Simulation summary

Formula & System & Theory & Remark & Result \\
\hline
free-standing 6-cation-layer film of hexagonal P-3m1 La$_{2}$O$_{3}$ with (01$\bar{1}$1) faces & ε$_{∥}$ = +2% (biaxial), both faces clean, (hkl) in the 3.9 × 3.9 × 6.1 Å setting & one-shot HSE06 on r²SCAN+rVV10 orbitals and geometries & not checked against measurements; the k-mesh can miss a band edge & electron affinity measured from the bulk E$_{C}$ to the mean of the two surface vacuum levels 0.36 eV \\
a free-standing (111) film of 10 cation layers cut from polar orthorhombic (Pca21) Hf0.5Zr0.5O2 & polar axis c, Hf and Zr in alternate planes, with 4 H2O taken up on each face and 1 × (H⁺ taken off on the positive face and H⁺ added on the negative face) per 45 Å² cell & r²SCAN+rVV10 & not checked against measurements; some molecules are loosely bound and turn easily; sensitive to the arrangement of H; the k-mesh can miss a band edge & EA (bulk band edge, positive polar face) 1.34 eV; electron affinity (EA) based on the bulk conduction band edge, on the face with negative polarisation charge 0.49 eV \\